DFT results

hydrogen interstitial near the heterointerface of an amorphous ZrO₂ film on amorphous Al₂O₃, host a-Al₂O₃, depth from interface 2: 4.7 Å, bonded neighbors: 1 O at q = +1, 2 Al at q = -1 | r2SCAN (remark: one site in one model; one charge is only metastable; its depth differs with its charge; the same calculation in HSE06 missed its lab check) | +1/0 trap level above the valence band edge of amorphous ZrO₂ 4.54 eV